First-principles data

When SnCs2S14 (P2_1/c, monoclinic) is calculated with HSE06, the calculated energy band gap is 2.4 eV. As measured, it has a band gap of 2.44 eV.
When ordered Na1.5Li0.5PuO3 (C2/m, monoclinic) is calculated with HSE06, the calculated energy band gap is 3.0 eV.